- MgO (Fm-3m), Ga on Mg's site next to interstitial H, charge +1, spin 1/2, about C4v symmetry, nucleus: Ga with 1 H at 1.70 Å and 5 O at 1.85 to 2.12 Å, part of the defect, 1.7 Å from the atom with the most spin: DD-PBE0 on HSE06 geometries (remark: this charge is never the stable one; the isotropic part lacks core polarization) isotropic hf interaction constant a of ⁶⁹Ga 4188 MHz, b(⁶⁹Ga) (axial hf term, A∥ = a + 2b) 72.5 MHz
- β-Ga2O3 (C2/m), C on O's site next to Mg on Ga's site, charge +2, spin 1/2, on the O site with 3 Ga at a mean 1.91 Å and the Ga site with 6 O at a mean 2.00 Å, about C1 symmetry, nucleus: Ga with 4 O at 1.79 to 1.94 Å, 2.67 Å from the atom with the most spin: PBEsol on HSE06 geometries (remark: the isotropic part lacks core polarization) isotropic hf interaction constant a of ⁶⁹Ga 82.1 MHz, b(⁶⁹Ga) (axial hf term, A∥ = a + 2b) 5.42 MHz
- wurtzite GaN (P63mc), Sr on Ga's site, charge 0, spin 1/2, about Cs symmetry, nucleus: Ga with 4 N at 1.93 to 1.95 Å, 4.61 Å from the atom with the most spin, mean of 2 alike: PBEsol on HSE06 geometries (remark: rough, as it's sensitive to the k-mesh; the isotropic part lacks core polarization) isotropic hf interaction constant a of ⁶⁹Ga -6.29 MHz, b(⁶⁹Ga) (axial hf term, A∥ = a + 2b) 3.29 MHz
- zinc-blende gallium phosphide (#216), point defect Mn_{Ga}, charge 0, spin 2, about C3v symmetry, nucleus: Ga with 4 P at 2.36 to 2.37 Å, 3.86 Å from the atom with the most spin, mean of 3 alike: HSE06 (remark: the isotropic part lacks core polarization) isotropic hf interaction constant a of ⁶⁹Ga 21.0 MHz, b(⁶⁹Ga) (axial hf term, A∥ = a + 2b) 0.70 MHz
- wurtzite aluminum nitride, Ga_{Al}-B_{Al} associate, charge +1, spin 1/2, about C1 symmetry, nucleus: Ga with 4 N at 1.93 to 2.04 Å, part of the defect, 3.74 Å from the atom with the most spin: DD-PBE0 on HSE06 geometries (remark: the isotropic part lacks core polarization) isotropic hf interaction constant a of ⁶⁹Ga -0.90 MHz, b(⁶⁹Ga) (axial hf term, A∥ = a + 2b) 0.35 MHz
- cubic gallium arsenide, V_{Ga}-Si_{Ga} associate, charge 0, spin 1, about C1 symmetry, nucleus: Ga with 4 As at 2.45 to 2.47 Å, 2.45 Å from the atom with the most spin: PBEsol on HSE06 geometries (remark: the ground state is unsure; the isotropic part lacks core polarization) isotropic hf interaction constant a of ⁶⁹Ga -13.3 MHz, b(⁶⁹Ga) (axial hf term, A∥ = a + 2b) 2.14 MHz
- bixbyite indium oxide, Ga_{In}-Al_{In} associate, charge +1, spin 1/2, on the In site with 6 O at a mean 2.18 Å and the In site with 6 O at a mean 2.19 Å, about C1 symmetry, nucleus: Ga with 5 O at 1.91 to 2.06 Å, part of the defect, 2.71 Å from the atom with the most spin: HSE06 (remark: the isotropic part lacks core polarization) isotropic hf interaction constant a of ⁶⁹Ga -46.3 MHz, b(⁶⁹Ga) (axial hf term, A∥ = a + 2b) -1.16 MHz